Simulation summary

- hexagonal KCrO2(11-20) slab (P63/mmc), 6.1 Å thick layer: r²SCAN (remark: not the ground state) electron affinity 0.98 eV